Simulation summary

## Zr₄Rh₄SbAs₃ [P4̄3m]
GAM results
birefringence (extraordinary less ordinary index): 0.000

## vacancy-ordered double perovskite rubidium hexabromostannate(IV)
DFT-PBEsol results
birefringence (extraordinary less ordinary index): 0.000

## Zn₆SnO₈ [Fm3̄m]
DFT-PBEsol results
birefringence (extraordinary less ordinary index): 0.000